First-principles data

SrW2O6 (space group Pbcn) (temperature: 300) was studied in Boltzmann equation in r2SCAN+U (remark: without scattering by spins), where its isotropically averaged lattice contribution to the thermal conductivity at 300 K (DFT+U, r2SCAN functional) equals 4.33 W/(m K), its lowest directional κ_L at 300 K (r2SCAN+U, phonon BTE) equals 3.20 W/(m K) and its κ_L,max/κ_L,min at 300 K from the r²SCAN+U phonon BTE equals 1.87.